tetragonal PaRu2Au in P4/mmm
functional: DFT-r2SCAN
minimum Pa–Ru interatomic distance: 2.85 Å
minimum Ru–Au interatomic distance: 2.85 Å

tetragonal Hf2TiRh9 in P4/mmm
functional: DFT-r2SCAN
nearest-neighbour spacing d(Rh–Rh): 2.69 Å
minimum Ti–Rh interatomic distance: 2.69 Å
minimum Hf–Rh interatomic distance: 2.75 Å

trigonal BaOsTeO6 in P312
functional: DFT-r2SCAN
minimum Te–O interatomic distance: 1.98 Å
minimum Os–O interatomic distance: 2.00 Å
minimum Ba–O interatomic distance: 2.71 Å

orthorhombic Y3Os in Pnma
functional: DFT-r2SCAN
minimum Y–Os interatomic distance: 2.73 Å

trigonal BaCeUS6 in P-31c
functional: r2SCAN+rVV10
minimum U–S interatomic distance: 2.54 Å
minimum Ce–S interatomic distance: 2.71 Å
minimum Ba–S interatomic distance: 3.16 Å

cubic Fr2YbInI6 in Fm-3m
functional: r2SCAN+rVV10
minimum Yb–I interatomic distance: 3.02 Å
minimum In–I interatomic distance: 3.12 Å
minimum Fr–I interatomic distance: 4.34 Å

Ca5MgZn4 in P4/mmm
functional: DFT-r2SCAN
minimum Ca–Zn interatomic distance: 3.14 Å
minimum Ca–Mg interatomic distance: 3.46 Å

orthorhombic Sr3Bi2F in Pnma
functional: r2SCAN+rVV10
minimum Sr–F interatomic distance: 2.48 Å
minimum Sr–Bi interatomic distance: 3.31 Å

K3EuSi3O8(OH)2 in Pnma
functional: DFT-r2SCAN
minimum H–O interatomic distance: 1.00 Å
minimum Si–O interatomic distance: 1.60 Å
minimum Eu–O interatomic distance: 2.25 Å
minimum K–O interatomic distance: 2.65 Å

orthorhombic BaAc3Fe4O12 in Amm2
functional: r2SCAN+U
minimum Fe–O interatomic distance: 1.97 Å
minimum Ac–O interatomic distance: 2.69 Å
minimum Ba–O interatomic distance: 2.76 Å

orthorhombic La2Ni8RhAl in Cmmm
functional: DFT-r2SCAN
nearest-neighbour spacing d(Ni–Ni): 2.43 Å
minimum Ni–Al interatomic distance: 2.51 Å
minimum Ni–Rh interatomic distance: 2.52 Å
minimum La–Ni interatomic distance: 2.84 Å

orthorhombic Tl5PS4F2 in Amm2
functional: r2SCAN+rVV10
minimum P–S interatomic distance: 2.05 Å
minimum Tl–F interatomic distance: 2.62 Å

Sr2MnRh3As4 in P-4m2
functional: DFT-r2SCAN
minimum Rh–As interatomic distance: 2.46 Å
minimum Mn–As interatomic distance: 2.58 Å
minimum Sr–As interatomic distance: 3.28 Å

orthorhombic Ru6Ga5Ge in Cmmm
functional: DFT-r2SCAN
minimum Ru–Ga interatomic distance: 2.57 Å
minimum Ru–Ge interatomic distance: 2.57 Å

triclinic C10H24Mn2O14 in P-1
functional: r2SCAN+rVV10
minimum H–O interatomic distance: 0.99 Å
minimum H–C interatomic distance: 1.09 Å
minimum C–O interatomic distance: 1.25 Å
minimum Mn–O interatomic distance: 2.09 Å

LiPaU2S4 in P2/m
functional: DFT-r2SCAN
minimum Li–S interatomic distance: 2.69 Å
minimum Pa–S interatomic distance: 2.75 Å
minimum U–S interatomic distance: 2.78 Å